{"formula": "monoclinic Hg3ZrS2Cl6", "sg": "P21/c", "xc": "r2SCAN", "electron effective mass [electron masses]": 1.32}